DFT results

formula & system & method & remark & min. d(B–Si), adsorbate B to surface Si [angstrom] & largest change in boron-carbon bond length on adsorption [angstrom] \\
\hline
BMe3 adsorbed on bare Si(100), with buckled dimers (p(2×2)) & molecular adsorption, coverage 0.85 nm⁻² & r²SCAN+rVV10 & at best metastable, as a reacted form is lower in r2SCAN+rVV10 & 2.15 & 0.059 \\